DFT results

According to r2SCAN, D022 Al$_{3}$Nb has an atomic volume of 15.7 Å³ per atom. At the r2SCAN+D3(BJ) level, Ga$_{2}$Hg$_{2}$S$_{3}$Se in R3m shows an atomic volume of 25.7 Å³ per atom. At the PBEsol level, Ti$_{2}$W$_{2}$Cu$_{3}$ intermetallic in P3m1 (same cell size and shape as Ta$_{2}$Ti$_{2}$Cu$_{3}$) shows an electronic DOS in a window of about ±0.2 eV centered on the Fermi energy of 0.872 states/eV per atom. At the r2SCAN+SOC level, RhPt2Cu4Ni in I4/mmm (-1% biaxial strain in the (001) plane) shows an atomic volume of 12.7 Å³ per atom. At the r2SCAN level, Y2InAlN4 in C2/m (remark: doubtful) shows an electron band mass of 0.49 m_e. At the HSE06+D3(BJ) level, CN$_{6}$O in Pnma (at 2 GPa) shows a strong-absorption onset (α = 10 μm⁻¹) of 4.823 eV, a reflectivity at 589 nm of 10.54 %, a real part of the complex refractive index at 589 nm of 1.961, an extinction coefficient κ (λ = 589 nm) of 0.000, a real part of the complex refractive index at 193 nm of 1.127 and an extinction coefficient κ (λ = 193 nm) of 0.546. According to HSE06, Cd$_{5}$Mg$_{3}$S$_{7}$Te in Cm has a ⟨d$_{NN}$⟩ (Mg site, 4-fold coordination) of 2.491 angstrom. According to HSE06, half-Heusler GePtTi in F-43m (+1.2% (110) biaxial strain) has a calculated bandgap energy of 1.52 eV. At the r2SCAN level, zinc aluminum tin nitride (ZnAl$_{2}$SnN$_{4}$) in Pm (Pm ordering, 62% unlike pairs) shows an energy measured from that of the Pm ordering with an unlike-pair fraction of 46% of 0.274 meV/atom. According to PET-MAD-S 1.6+D3(BJ) (machine-learned potential), SSe$_{2}$Te$_{3}$Zn$_{6}$ in Amm2 has a bulk elastic modulus of 57 GPa. According to PET-OMAD-S (machine-learned potential), LaLiSSrTe$_{2}$ in Cmcm has a G$_{Hill}$ of 23.05 GPa, a Hill Young's modulus E$_{H}$ of 58.01 GPa, a Poisson's ratio from the Hill-averaged bulk and shear moduli of 0.259, a polycrystalline longitudinal elastic wave velocity v$_{l}$ of 3.721 km/s, a transverse sound velocity v$_{t}$ of the polycrystalline aggregate of 2.123 km/s and an elastic Debye temperature θ$_{D}$ of 230.8 K. According to PBEsol, GeS$_{2}$SiY$_{4}$ in Cmmm has an enthalpy of formation of -1.55 eV/atom.